DFT results

In4SnO8 [C2/m], -1.6% uniaxial strain along [001]
functional: r2SCAN
unit-cell parameter a: 13.31 angstrom
cell length b: 3.347 angstrom
lattice parameter c: 10.18 angstrom
mass per unit volume: 6.261 g/cc
mean nearest-neighbor separation: 2.049 angstrom
shortest Sn nearest-neighbour distance: 2.007 angstrom

TiAg2 [P6/mmm]
functional: BEEF-vdW
bulk modulus: 96 GPa

ordered KBr0.5I0.5 [R-3m]
functional: BEEF-vdW
average volume per atom: 43.0 Å3/atom

MgNi2Ga [P4/mmm]
functional: r2SCAN
unit-cell parameter a: 2.928 angstrom
lattice parameter c: 5.986 angstrom
mass per unit volume: 6.839 g/cc
mean nearest-neighbor separation: 2.509 angstrom

Mg3Mn2HgS6 [P3m1]
functional: r²SCAN+rVV10
remark: not the ground state
maximum atom-resolved spin moment: 4.421 Bohr magnetons

Ca2CdI6 [C2/m]
functional: rVV10
average volume per atom: 38.9 Å3/atom

ZnTeO4 [P2/c]
functional: r²SCAN+D3(BJ)-ATM
average volume per atom: 11.1 Å3/atom

Hf3TiSe5Te3 [P3m1], at 4 GPa
functional: PBEsol+DMFT
largest paramagnetic-state d-shell local moment at long times: 0.099 Bohr magnetons
largest instantaneous d-shell moment m_inst: 1.508 Bohr magnetons
quasiparticle mass renormalization: 1.064

Fr2Li3I2Br3 [C2/m]
functional: PBEsol
E_form: -1.63 eV per atom

BaHfSb2O8 [C2/m]
functional: HSE06
theoretical minimum direct energy gap: 4.410 eV

Ta2WMoC4 [P3m1], on the lattice of Ta2WMoN4
functional: LDA
density of states within about 0.2 eV of the Fermi energy: 0.603 states/eV per atom

Mo4IrRh3 [I4/mmm]
functional: RPA@r²SCAN
E_form: -0.24 eV per atom

H5NBr2 [Imm2]
functional: vdW-DF3-opt2
lowest zone-centre optic mode frequency (negative when imaginary): 63.23 cm-1

Ir2PdMg3 [Cmmm]
functional: r2SCAN
remark: without LO-TO splitting
highest phonon wavenumber at q = 0 (without LO–TO splitting): 331 cm-1

B2 cobalt aluminide [Pm-3m]
functional: MEAM (force field)
average volume per atom: 11.7 Å3/atom

Hg2Pb2Te3Se [Fmm2]
functional: HISS+SOC
theoretical band-gap energy: 0.39 eV

BaRhGa [P4/nmm]
functional: PBEsol
E_form: -0.57 eV per atom

SrH2PbO2BrCl [Cm], +3% uniaxial strain along [100]
functional: r2SCAN
static dielectric constant ε_0: 12.5

RbZnAuS2 [Cmme]
functional: HSE06
theoretical minimum direct energy gap: 2.821 eV

Hf2ScN [P6_3/mmc], +1.2% uniaxial strain along [11-20]
functional: r2SCAN
lowest zone-centre optic mode frequency (negative when imaginary): 40.10 cm-1

Ti4Pt4Ge3Si [Amm2]
functional: rev-vdW-DF2
directionally averaged hole effective mass (harmonic mean): 0.682 m0

barium zincate [Cmcm], +2% biaxial strain in the (010) plane, other dimensions held
functional: rigid-ion Morse (force field)
strain energy: 6.933 meV per atom
mean in-plane stress σ_∥ (positive = tensile): 3.428 GPa

YSbO3 [R3m]
functional: PBEsol
lowest zone-centre optic mode frequency (negative when imaginary): 132.8 cm-1
direction-averaged optical dielectric constant: 4.055
orientationally averaged refractive index in the long-wavelength limit: 2.014
birefringence (n_e − n_o): -0.080

Ca2ScWS3O3 [P1]
functional: PBEsol
remark: without LO-TO splitting
highest phonon wavenumber at q = 0 (without LO–TO splitting): 761 cm-1